Computed values

Within r2SCAN+rVV10, Rb2AsHCl6 (space group Cm, #8) is found to have an E_form of -1.44 eV per atom.

Within r2SCAN meta-GGA, Hf2Rh3In (space group P-3m1, #164) is found to have an E_form of -0.86 eV per atom.

Within r2SCAN meta-GGA, Rb3NpF8 (space group I4/mmm, #139) is found to have an E_form of -3.39 eV per atom.

Within r2SCAN meta-GGA, Mg6NiCu5 (space group Immm, #71) is found to have an E_form of -0.06 eV per atom.